Computed values

When Sr3ZnO (space group Pm-3m) is calculated with r²SCAN, the cell volume per atom is 27.5 Å^3/atom.